Computed values

| Formula | Symmetry | Case | Method | Remark | Principal ²⁷Al hyperfine value (smallest in size) [MHz] | Principal ²⁷Al hyperfine value (middle in size) [MHz] | Principal ²⁷Al hyperfine value (largest in size) [MHz] |
|---|---|---|---|---|---|---|---|
| AlN | - | Vac_Al-Ga_Al associate, charge -1, spin 1, about C1 symmetry, nucleus: Al with 4 N at 1.87 to 1.90 Å, 1.87 Å from the atom with the most spin | HSE06 hybrid DFT | the isotropic part lacks core polarization | -13.1 | -14.7 | -14.9 |
| alpha-Al2O3 | R-3c | Ga on Al's site next to Mg on Al's site, charge +1, spin 1, about C1 symmetry, nucleus: Al with 6 O at 1.82 to 1.99 Å, 6.59 Å from the atom with the most spin | HSE06 hybrid DFT | the isotropic part lacks core polarization | -10.7 | -11.8 | -12.2 |